Simulation summary

tetragonal silver indium sulfide (110) on cubic sodium fluoride (100)
functional: r2SCAN+rVV10 with HSE06 band edges
valence band discontinuity ΔE$_{v}$ (positive if higher in the film): 3.01 eV
conduction band discontinuity ΔE$_{c}$ (positive if higher in the film): -4.38 eV

orthorhombic InGaN$_{2}$ (100) [wurtzite (11-20)] on cubic zinc aluminate (100)
functional: r2SCAN+rVV10 with HSE06 band edges
valence band discontinuity ΔE$_{v}$ (positive if higher in the film): 1.75 eV
conduction band discontinuity ΔE$_{c}$ (positive if higher in the film): -2.69 eV

cubic iridium (100) grown on tetragonal CdZnTe$_{2}$ (001) [zincblende (100)]
functional: r2SCAN+rVV10
shortest nearest-neighbor distance across the interface: 2.49 angstrom
interface dipole barrier: 1.11 eV

junction between SiGe (Ge content 18.75%) and silicon (substrate: Si(001))
functional: HSE06 + spin-orbit coupling
conduction band discontinuity ΔE$_{c}$ (positive if higher in the second layer): -0.0546 eV
valence band discontinuity ΔE$_{v}$ (positive if higher in the first layer): 0.196 eV
computed band gap E$_{g}$ of the first layer: 0.982 eV
computed band gap E$_{g}$ of the second layer: 1.12 eV

Cu2CdIn2Se5 (Cm)
functional: r2SCAN
magnetization M: 0.00 μ_B/atom

nickel on a gallium antimonide (001) substrate
functional: r2SCAN with HSE06 band edges
remark: this method failed a lab check: a barrier's change between two contacts on one III–V crystal; this method failed a lab check: a barrier's change between two nitrides or other such compounds on Si or Ge
barrier height Φ$_{Bn}$: 0.377 eV
barrier height Φ$_{Bp}$: 0.161 eV

Fm-3m YB12(100) on Fm-3m SrO(100)
functional: r2SCAN+rVV10
shortest nearest-neighbor distance across the interface: 1.52 angstrom
interface dipole barrier: 4.25 eV

orthorhombic sodium tetrafluoroaluminate (010) grown on orthorhombic Rb$_{2}$PtS$_{2}$ (001), coincidence cell 2
functional: r2SCAN+rVV10
work of interfacial separation: 0.472 J/m2
shortest nearest-neighbor distance across the interface: 2.71 angstrom
interface dipole barrier: 1.17 eV

orthorhombic zinc orthostannate (101) [spinel (111)] grown on cubic argon (111), coincidence cell 2
functional: r2SCAN+rVV10
work of interfacial separation: 0.231 J/m2
shortest nearest-neighbor distance across the interface: 2.93 angstrom
interface dipole barrier: 0.336 eV

cubic HfRu (111) grown on face-centered cubic gold (111)
functional: r2SCAN+rVV10
work of interfacial separation: 3.55 J/m2
shortest nearest-neighbor distance across the interface: 2.63 angstrom
Φ(film) − Φ(substrate): -1.11 eV

amorphous SiO$_{2}$/HfO$_{2}$ with a mixed-oxide dipole layer (75% P, 25% Al)
functional: r2SCAN
remark: a learned potential made the glass
ΔVt: -0.291 V
added stack thickness Δt: 3.42 angstrom
energy difference ΔE per cation relative to the parent oxide crystal: -0.634 eV

tetragonal AgLaOS (102) grown on tetragonal copper gallium telluride (110)
functional: r2SCAN+rVV10
work of interfacial separation: 0.653 J/m2
shortest nearest-neighbor distance across the interface: 1.88 angstrom
interface dipole barrier: -0.450 eV